La on Hf's site next to Si on Hf's site in HfSiO4 (space group I41/amd) (in its lowest form at each charge) was studied in DD-r2SCAN (remark: not checked against measurements), where its lowest principal value of the defect elastic dipole, q = -1, Fermi energy at the valence-band maximum (expansion positive) equals -0.3 eV, its intermediate principal value of the elastic dipole tensor (positive = expansive) for charge state -1, Fermi level at the VBM equals 14.0 eV and its maximum eigenvalue of the elastic dipole tensor P<sub>ij</sub> for q = -1 and E<sub>F</sub> = E<sub>VBM</sub> (positive = expansive) equals 25.5 eV.
Na_i in amorphous Ru<sub>50</sub>Zr<sub>50</sub> (initial guess: largest voids, structure relaxed, mean across sites) was studied in r²SCAN (remark: a learned potential made the glass), where its Bader partial charge of sodium at the transition state of the lowest-activation-energy hop equals 0.70 e, its Bader volume of Na at the saddle point of the lowest-barrier hop equals 7.6 Å³, its Na magnetic moment at the saddle point of the easiest hop equals 0 μ_B and its first-neighbor distance of Na at the saddle of the hop with the lowest activation energy equals 2.59 Å.
Zirconium replacing hafnium paired with copper at an interstitial site in m-hafnium dioxide (charge +2, spin 1/2, about C1 symmetry, nucleus: O with 1 Cu at 1.91 Å, 2 Hf at 2.15 to 2.18 Å and 1 Zr at 2.23 Å, 1.91 Å from the atom with the most spin) was studied in HSE06, where its smallest-magnitude principal value of the ¹⁷O hyperfine tensor equals -23.6 MHz, its ¹⁷O A-tensor eigenvalue of intermediate magnitude equals -23.9 MHz, its ¹⁷O A-tensor eigenvalue of largest magnitude equals -72.6 MHz and its core correction A<sub>1c</sub> to the ¹⁷O Fermi-contact hyperfine coupling equals 12.9 MHz.
Within ωB97X-D3(BJ), the ligand exchange Zr(N(CH<sub>3</sub>)<sub>2</sub>)4 + SiH<sub>2</sub>Cl<sub>2</sub> → Zr(N(CH<sub>3</sub>)<sub>2</sub>)3Cl + SiH<sub>2</sub>ClN(CH<sub>3</sub>)<sub>2</sub> in the gas phase is found to have an entropy of the singlet transition state for step 2 of 2 relative to the separated reactants at 298 K and 1 bar of -224.9 J/(mol K) and a zero-point correction to the barrier measured from the separated reactants for step 2 of 2 on the singlet pathway of 14.9 kJ/mol.
a freestanding Hf<sub>0.5</sub>Zr<sub>0.5</sub>O<sub>2</sub> membrane with (101) faces and 6 cation layers, derived from the tetragonal P42/nmc polymorph (indexing cell 3.6 × 3.6 × 5.2 Å, Hf–Zr alternating-plane order, bare faces, 2 Lu-for-Hf and 1 O vacancy per 45 Å² cell, dopants in the second cation layer from the surface) was studied in r2SCAN+rVV10 (remark: not checked against measurements), where its average bond-vector change from doping in cation layer 1, counting from the doped side equals 0.52 Å, its average bond-vector change from doping in cation layer 2, counting from the doped side equals 0.29 Å, its average bond-vector change from doping in cation layer 3, counting from the doped side equals 0.09 Å, its average bond-vector change from doping in cation layer 4, counting from the doped side equals 0.04 Å, its average bond-vector change from doping in cation layer 5, counting from the doped side equals 0.02 Å and its average bond-vector change from doping in cation layer 6, counting from the doped side equals 0.01 Å.
Within r2SCAN+rVV10, the polar Pca2₁ phase of Hf<sub>0.75</sub>Zr<sub>0.25</sub>O<sub>2</sub> with 6.25 cat.% Gd and compensating vacancies on 1.56% of O sites (fully relaxed at zero stress, one Hf<sub>23</sub>Zr<sub>7</sub>Gd<sub>2</sub>O<sub>63</sub> special quasirandom structure, uniform switching path that exchanges the polar and spacer layers) is found to have a mean anion displacement between the two polarization states, relative to the cations of 0.543 Å and an average dynamical charge per anion along the switching path of -1.95 e.
Within LAK on r2SCAN geometries, a Zn atom (neighbours O at 1.89, 1.93, 1.96 and 2.06 Å; nearest metal Zn at 2.68 Å; 2.51 Å from the defect) at interstitial H (charge +1; as a hydroxyl; nearest metals Zn at 2.3 Å, Zn at 2.5 Å, Zn at 2.5 Å, Zn at 2.5 Å and In at 2.6 Å) in amorphous oxide of In and Zn in the atomic ratio 1:3 (remark: such values missed their lab check; a learned potential made the glass) is found to have a C_Q (e²qQ/h) of ⁶⁷Zn of 30.4 MHz and a η<sub>Q</sub> of 0.58.
Within HSE06, Si on Ga's site with added H near the interface of Al2O3 on Al0.25Ga0.75N(0001) (3.4 Å into the Al<sub>0.25</sub>Ga<sub>0.75</sub>N from its (0001) gallium-face interface with Al<sub>2</sub>O<sub>3</sub> (interface 1)) (remark: one site in one model; the passivant doesn't stay bonded at the defect) is found to have a spin-only total magnetic moment of the supercell, charge state +1 of 1 μ_B and a maximum on-site spin moment from Hirshfeld partitioning, on Ga, charge state +1 of 0.35 μ_B.
Within r2SCAN+rVV10, dicobalt hexacarbonyl tert-butylacetylene adsorbed on bare RuAl(110) (undissociated, 1.00 molecules/nm²) (remark: this method missed its lab check; partly dissociated, with a bond stretched by over 18%; at best metastable, as a reacted form is lower in r2SCAN+rVV10) is found to have an electronic adsorption energy ΔE<sub>ads</sub>, exothermic negative of -6.48 eV.
V_O defect in the interface region of a-La<sub>2</sub>O<sub>3</sub> on a-HfO<sub>2</sub> (a-La<sub>2</sub>O<sub>3</sub> side, 1.2 Å from interface 1, local coordination 1 Hf + 3 La) was studied in HSE06 (remark: one site in one model; this method missed its lab check), where its vertical charge transition level above the VBM of amorphous La<sub>2</sub>O<sub>3</sub> (charge +1 → 0) equals 4.40 eV, its E<sub>relax</sub> after vertical transition (+1 → 0) equals 0.78 eV, its vertical charge transition level above the VBM of amorphous La<sub>2</sub>O<sub>3</sub> (charge 0 → +1) equals 2.79 eV, its E<sub>relax</sub> after vertical transition (0 → +1) equals 0.83 eV and its configuration-coordinate difference ΔQ between the +1 and 0 charge states equals 3.9 amu^½ Å.
Within HISS, an Al vacancy near the interface of pseudomorphic Al0.25Ga0.75N on GaN(0001) (3.5 Å into the Al0.25Ga0.75N from interface 2, the N face, (000-1), of GaN against Al0.25Ga0.75N, at a site bonded to 4 N) (remark: one site in one model; the defect moves or rebonds away from this site; a broken-symmetry spin state; the same calculation in HSE06 missed its lab check) is found to have an effective correlation energy U_eff at charge state +2 of -1.16 eV and an effective correlation energy U_eff at charge state +1 of 1.07 eV.
An O atom (bonded to 1 In and 2 Ga; 3.67 Å from the defect) at an O vacancy with one H 2.6 Å away (charge -1; as H on metal; the missing O was bonded to 2 In and 1 Ga; the metals nearest to the vacant site are Ga at 1.6 Å, In at 1.9 Å, In at 2.0 Å, Ga at 3.6 Å and In at 3.7 Å) in amorphous oxide of In and Ga in the atomic ratio 1:1 was studied in r²SCAN (remark: such values missed their lab check; a learned potential made the glass; metals trap two of the electrons, and in HSE06 such forms are almost never as stable as charge +1), where its oxygen-17 quadrupolar coupling C_Q equals 5.28 MHz and its η<sub>Q</sub> equals 0.37.
Within transition-state theory on RPBE//r2SCAN+rVV10, the etch step (*N)2(*NH)Si(NH2) + HF(g) → (*N)2SiF(NH2)···*NH2 (HF adding across the Si-N back bond (to *NH), with a neighbouring group of the surface as the proton's relay) on a-Si<sub>3</sub>N<sub>4</sub> (NH<sub>2</sub> areal density = 4.3 nm⁻², NH areal density = 4.3 nm⁻²) (Si with initial-state bonds to N at 1.71, 1.71, 1.81 and 1.85 Å, in a 1.16 nm² cell) (remark: r2SCAN+rVV10 missed its lab check on barriers; a higher saddle may lie on the way; its edge-sharing tetrahedra may be unusually reactive; one patch of a glass that a learned potential made; one site of one small amorphous model; the saddle covers only a later part of the step; the surface is metastable, as it has a lower form) is found to have a log10 reaction rate (s⁻¹ per free site, from gas, 1 Torr, 250 °C) of -8.7, a log10 reaction rate (s⁻¹ per free site, from gas, 1 Torr, 600 °C) of -4.3, a log10 k (k in s⁻¹, reaction from the adsorbed state, 25 °C) of -14.1, a log10 k (k in s⁻¹, reaction from the adsorbed state, 250 °C) of -2.3 and a log10 k (k in s⁻¹, reaction from the adsorbed state, 600 °C) of 4.1.
Within transition-state theory with Eckart tunneling on ωB97M-V//ωB97X-D3(BJ), the protonolysis reaction Sn(CH<sub>3</sub>)<sub>3</sub>Cl(g) + HCl(g) → Sn(CH<sub>3</sub>)<sub>2</sub>Cl<sub>2</sub>(g) + CH<sub>4</sub>(g) (remark: this method missed its lab check on rates) is found to have a log₁₀ of the rate coefficient in cm³ molecule⁻¹ s⁻¹ at 100 °C in the high-pressure limit of -25.1, a log₁₀ of the rate coefficient in cm³ molecule⁻¹ s⁻¹ at 200 °C in the high-pressure limit of -22.7, a log₁₀ of the rate coefficient in cm³ molecule⁻¹ s⁻¹ at 300 °C in the high-pressure limit of -21.0 and a log₁₀ of the rate coefficient in cm³ molecule⁻¹ s⁻¹ at 400 °C in the high-pressure limit of -19.8.
A zinc vacancy defect in zinc-blende ZnS (space group F-43m, #216) (total magnetic moment 0 μB for q = 0 and 1 μB for q = -1) was studied in DD-r2SCAN (remark: one charge is never the lowest (negative U); one vibration describes it poorly; such values missed their lab check), where its ħω_eff, charge state q = 0, along the 0/-1 configuration coordinate equals 44 meV, its dimensionless Huang–Rhys coupling constant S for the defect relaxing in charge state -1 from its charge 0 geometry equals 88 and its ħω_eff, charge state q = -1, along the 0/-1 configuration coordinate equals 29 meV.
Within r2SCAN ΔSCF on r2SCAN+rVV10 geometries, a C atom (bonded to H, O and C, and to 2 W of the surface) of intact adsorbed benzaldehyde on clean W(110) surface (0.88 nm⁻² coverage) (remark: its lab check passed, but had no case like this) is found to have a C 1s BE (vs. E<sub>F</sub>, one-point calibration to experiment) of 285.83 eV.